Simulation summary

Within LDA, FeMnO3 in #11 is found to have a magnetization M of 1.40 μB/atom.
neptunium diantimonide (NpSb2) in #64 was studied in PBEsol+SOC, where its magnetization M equals 1.10 μB/atom.
beta-cobalt metal (uniaxial strain ∥ [001]: -1%) was studied in HSE06, where its magnetization M equals 1.82 μB/atom. In experiments on unstrained Co (fcc, Fm-3m), the saturation moment per atom is 1.7 μB (bulk phase value).
Within HSE06, ScMnGe in P-62m is found to have a magnetization M of 1.30 μB/atom.
Within TM, Li5IrO4 in C2/m is found to have a magnetization M of 0.20 μB/atom.
Within PBEsol+SOC, MnAl2Ge in #63 (in the ferromagnetic phase) is found to have a magnetization M of 0.09 μB/atom.
FeRhPtAu5 in #25 was studied in LDA, where its magnetization M equals 0.51 μB/atom.
Mo2TiSe6 in #162 (in the Zr2TiSe6 lattice) was studied in HSE06, where its magnetization M equals 0.44 μB/atom.
Within rVV10, Ca2CrO3I in #129 is found to have a magnetization M of 0.43 μB/atom.
Within r2SCAN, Zr3Cr2Cu in Cmmm is found to have a magnetization M of 0.76 μB/atom.
Within OFR2, HfFeNi6 in #123 (uniaxial strain ∥ [001]: +1%) is found to have a magnetization M of 0.61 μB/atom.
Within PBEsol, FeCo5Ga4 in #123 is found to have a magnetization M of 0.54 μB/atom.
Within HSE06, PtNi7 in #187 is found to have a magnetization M of 0.77 μB/atom.
Within HISS, KNaMnCl6 in #149 is found to have a magnetization M of 0.33 μB/atom.
Within HSEsol, LiLa2FeO6 in #148 ((11-20) biaxial strain, ε = -3%) (remark: not the ground state) is found to have a magnetization M of 0.30 μB/atom.
Within rev-vdW-DF2, Hf3CrSe8 in #164 is found to have a magnetization M of 0.21 μB/atom.
lead manganese tungstate (Pb2MnWO6) in #12 (parallel spin alignment) was studied in LDA, where its magnetization M equals 0.46 μB/atom.
CaTiBr5 in #15 was studied in LDA, where its magnetization M equals 0.14 μB/atom.
Within PBEsol, TaNbCo4Mo2 in #115 (in the TaNbW4Mo2 lattice) is found to have a magnetization M of 0.94 μB/atom.
Within LDA, RhSeSO8 in #8 (under 8 GPa pressure) is found to have a magnetization M of 0.08 μB/atom.
Within r2SCAN, Sr3RuO6 in #148 is found to have a magnetization M of 0.20 μB/atom.
Within LDA, GdPt3Ge in P4mm is found to have a magnetization M of 1.39 μB/atom.
Within PBEsol+SOC, Bi2RuFeO6 in #123 (under 20 GPa pressure) is found to have a magnetization M of 0.50 μB/atom.
M-gadolinium orthoniobate (under biaxial strain of +3% in the (001) plane, other dimensions fixed) was studied in HSE06, where its magnetization M equals 1.17 μB/atom.